Computed values

[DFT (r2SCAN)] antipolar Pbca polymorph of ZrO2 containing 6.25% aluminum in its cation sublattice and 3.12% chlorine in its anion sublattice, stress-free, one quasi-random Zr30Al2O62Cl2 cell (remark: not checked against measurements): energy relative to the polar Pca21 phase = 14.8 meV per formula unit
[DFT (PBEsol)] antipolar orthorhombic (Pbca) ZrO2 with Ge on 6.25% of the cation sites and Sn on 6.25% of the cation sites, stress-free, one quasi-random Zr28Ge2Sn2O64 cell (remark: not checked against measurements): energy relative to the polar Pca21 phase = 19.4 meV per formula unit
[HSE06 on r2SCAN+rVV10 geometries] (Sc, P) co-doped monoclinic Hf0.5Zr0.5O2 (P21/c) with 9.38% Sc and 9.38% P on the cation sites, stress-free, one quasi-random Hf13Zr13Sc3P3O64 cell (remark: not checked against measurements): energy relative to the polar Pca21 phase = -111.9 meV per formula unit
[DFT (LDA)] ZrO2 in the tetragonal P42/nmc phase with 3.12% calcium and 6.25% niobium substitution on the cation sublattice, stress-free, one quasi-random Zr29Nb2CaO64 cell (remark: the same calculation in r2SCAN+rVV10 missed its lab check): energy relative to the polar Pca21 phase = -4.2 meV per formula unit
[HSE06 on r2SCAN+rVV10 geometries] antipolar orthorhombic (Pbca) Hf0.75Zr0.25O2 with Al on 6.25% of the cation sites and compensating vacancies on 1.56% of the O sites, stress-free, one quasi-random Hf23Zr7Al2O63 cell (remark: not checked against measurements): energy relative to the polar Pca21 phase = 5.7 meV per formula unit
[DFT (LDA)] antipolar Pbca polymorph of ZrO2 containing 6.25% lanthanum in its cation sublattice and 3.12% hydrogen in its anion sublattice, stress-free, one quasi-random Zr30La2O62H2 cell (remark: not checked against measurements): energy relative to the polar Pca21 phase = -7.2 meV per formula unit
[HSE06 on r2SCAN+rVV10 geometries] antipolar orthorhombic (Pbca) Hf0.5Zr0.5O2 with Sr on 3.12% of cation sites, compensating vacancies on 1.56% and uncompensated vacancies on 1.56% of O sites, stress-free, one quasi-random Zr16Hf15SrO62 cell (remark: not checked against measurements): energy relative to the polar Pca21 phase = -14.7 meV per formula unit
[DFT (LDA)] tetragonal (P42/nmc) Hf0.25Zr0.75O2 with Ti on 6.25% of the cation sites, stress-free, one quasi-random Zr23Hf7Ti2O64 cell (remark: the same calculation in r2SCAN+rVV10 missed its lab check): energy relative to the polar Pca21 phase = 20.6 meV per formula unit
[HSE06 on r2SCAN+rVV10 geometries] Sc,W:Hf0.5Zr0.5O2, orthorhombic Pbcn, 6.25% Sc + 3.12% W on cation sites, stress-free, one quasi-random Zr15Hf14Sc2WO64 cell (remark: not checked against measurements): energy relative to the polar Pca21 phase = 5.3 meV per formula unit
[DFT (PBEsol)] HfO2 + 6.25 at.% Mg + 12.5 at.% Ta (cation basis), orthorhombic Pbca, antipolar, stress-free, one quasi-random Hf26Ta4Mg2O64 cell (remark: not checked against measurements): energy relative to the polar Pca21 phase = -10.7 meV per formula unit
[DFT (PBEsol)] P42/nmc tetragonal ZrO2, Tb on 12.5% of cation sites, compensating O vacancies on 3.12% of O sites, stress-free, one quasi-random Zr28Tb4O62 cell (remark: the same calculation in r2SCAN+rVV10 missed its lab check; a more distorted form of the stress-free polar phase is lower): energy relative to the polar Pca21 phase = -49.5 meV per formula unit